| Formula | Symmetry | Functional | Result |
|---|---|---|---|
| La$_{8}$IrAg$_{2}$ | No. 12 | r²SCAN | density of states at the Fermi level with spin-orbit coupling 1.04 per eV per atom |
| ZrCoPtZn | No. 216 | r²SCAN | density of states at the Fermi level with spin-orbit coupling 0.31 per eV per atom; cohesive energy E$_{c}$ including the spin-orbit interaction 4.83 eV per atom |
| Ta$_{3}$V$_{8}$Al | No. 160 | r²SCAN | density of states at the Fermi level with spin-orbit coupling 1.04 per eV per atom; cohesive energy E$_{c}$ including the spin-orbit interaction 5.35 eV per atom |
| ZrTi$_{6}$Sn$_{4}$ | No. 166 | r²SCAN | density of states at the Fermi level with spin-orbit coupling 0.59 per eV per atom |
| Pt$_{2}$IrTe$_{6}$ | No. 162 | r²SCAN+rVV10 | density of states at the Fermi level with spin-orbit coupling 0.19 per eV per atom |
| Ba2MgIr2Ga | Ibam | r²SCAN | density of states at the Fermi level with spin-orbit coupling 0.41 per eV per atom |
| Tm$_{2}$Au$_{2}$Sn | No. 136 | r²SCAN | density of states at the Fermi level with spin-orbit coupling 0.28 per eV per atom |
| CuAuSn$_{2}$Se$_{4}$ | No. 42 | r²SCAN+rVV10 | density of states at the Fermi level with spin-orbit coupling 0.47 per eV per atom |
| Mg$_{2}$MnPt$_{3}$ | No. 65 | r²SCAN | density of states at the Fermi level with spin-orbit coupling 0.22 per eV per atom; cohesive energy E$_{c}$ including the spin-orbit interaction 4.49 eV per atom |
| Sc5SnGe2 | I4/mcm | r²SCAN | density of states at the Fermi level with spin-orbit coupling 0.74 per eV per atom |
| Pd$_{3}$PtAg | No. 12 | r²SCAN | density of states at the Fermi level with spin-orbit coupling 1.17 per eV per atom |
| CrAu$_{14}$Zn | No. 38 | r²SCAN | density of states at the Fermi level with spin-orbit coupling 0.34 per eV per atom |
| La4FeSn | P-1 | r²SCAN | density of states at the Fermi level with spin-orbit coupling 0.73 per eV per atom |
| Mg14InBi | P-6m2 | r²SCAN | density of states at the Fermi level with spin-orbit coupling 0.36 per eV per atom |
| Bi$_{2}$Po$_{3}$ | No. 166 | r²SCAN+rVV10 | density of states at the Fermi level with spin-orbit coupling 0.08 per eV per atom |
| Hf$_{3}$Mn$_{7}$Fe$_{2}$ | No. 166 | r²SCAN | density of states at the Fermi level with spin-orbit coupling 0.70 per eV per atom; cohesive energy E$_{c}$ including the spin-orbit interaction 4.19 eV per atom |
| Co2PdTe3 | P21/m | r²SCAN+rVV10 | density of states at the Fermi level with spin-orbit coupling 0.53 per eV per atom |
| ordered Hf$_{0.5}$Ti$_{0.5}$Pt | No. 38 | r²SCAN | density of states at the Fermi level with spin-orbit coupling 0.43 per eV per atom; cohesive energy E$_{c}$ including the spin-orbit interaction 6.31 eV per atom |
| BaSc$_{2}$Bi$_{2}$O | No. 123 | r²SCAN+rVV10 | density of states at the Fermi level with spin-orbit coupling 0.15 per eV per atom |
| Ba$_{2}$AuAl$_{4}$Si$_{3}$ | No. 115 | r²SCAN | density of states at the Fermi level with spin-orbit coupling 0.25 per eV per atom |
| Hf$_{3}$Mo$_{2}$Pd | No. 65 | r²SCAN | density of states at the Fermi level with spin-orbit coupling 1.01 per eV per atom |
| Hf$_{3}$Au$_{4}$Ge$_{2}$ | No. 189 | r²SCAN | density of states at the Fermi level with spin-orbit coupling 0.29 per eV per atom |
| ScFe$_{6}$Sn$_{6}$ | No. 191 | r²SCAN | density of states at the Fermi level with spin-orbit coupling 0.45 per eV per atom |
| Ag$_{2}$Au$_{3}$Al$_{2}$ | No. 12 | r²SCAN | density of states at the Fermi level with spin-orbit coupling 0.26 per eV per atom |